DFT results

compound, space group, case, theory, A_iso(¹³C) [MHz], ¹³C anisotropic hyperfine parameter b (A∥ = a + 2b) [MHz], integrated spin magnetization in the atom's Voronoi volume [electrons]
4H-SiC, P63mc, "Al on Si's site next to interstitial C, 4H polytype, charge 0, spin 1/2, on the quasi-cubic site of Si, about Cs symmetry, nucleus: C with 1 C at 1.28 Å, 2 Si at 1.80 to 1.98 Å and 1 Al at 2.17 Å, part of the defect and with the most spin, mean of 2 alike", PBEsol on HSE06 geometries, 78.2, 24.7, 0.260